Computed values

Zr-site Mo (Mo_Zr) in AlV₃Zr₂ [#166] (25% Mo substitution) was studied in PBEsol+DMFT, where its maximum long-time d-shell magnetic moment in the paramagnetic phase equals 0.408 Bohr magnetons and its max. d-shell μ_inst equals 1.948 Bohr magnetons.

Within LDA, ZrBi [P213] is found to have a DOS within ~0.4 eV of EF of 0.497 states/eV per atom.

Within r2SCAN, ZnInScN [#63] is found to have a mean atomic volume of 16.9 Å3/atom.

Within PBEsol, a neutral Ga-on-Mg antisite in MgLaCuGa [F-43m] (32-atom cell) is found to have a DOS within ~0.4 eV of EF of 0.444 states/eV per atom.

Within r2SCAN, Re substituting for Bi in GeBi2Te4 [R-3m] (1 in 8) (remark: doubtful: it includes the strain energy of another functional's geometry) is found to have a ΔE_sub of 2.42 eV.

Within r2SCAN, Hf-site Ta (Ta_Hf) (site 1 of 2) in Pt₁₂FeHf₃ [#123] (site fraction 1/6) is found to have a unit cell dimension a of 3.979 Å, a lattice constant c of 15.87 Å, an average nearest-neighbor distance at the 12-coordinate dopant site of 2.797 Å and a ΔV_atom/V_atom of -0.266 %.

Within PBEsol, Hg₂Ba [#74] is found to have a DOS within ~0.4 eV of EF of 0.692 states/eV per atom.

Within r2SCAN, ordered Zn₀.₇₅Cd₀.₂₅S₀.₂₅Te₀.₇₅ [#160] is found to have a conduction-band effective mass of 0.13 m_e.

Within optB86b-vdW, the (100) Sc₅GeS₄ surface [#87] (8.2 Å thick film) is found to have a calculated band gap of 0.00 eV.

A neutral Pb-on-Li antisite (Pb_Li) (site 2 of 2) in PbCaLi₂Cl₆ [#146] (30-atom simulation cell, with respect to the elemental phases) was studied in MACE-MPA-0 (machine-learned potential), where its formation enthalpy equals 2.77 eV.

A neutral missing Cd atom (V_Cd) (site 2 of 5) in ZnCd₅S₃Se₃ [#8] (24-site supercell) was studied in LDA, where its calculated maximum gap around the Fermi energy equals 0.688 eV and its calculated occupied-unoccupied gap equals 0.000 eV.

ordered CuIn₀.₅Al₀.₅SSe [#1] was studied in PBEsol, where its calculated maximum gap around the Fermi energy equals 0.529 eV and its calculated occupied-unoccupied gap equals 0.529 eV.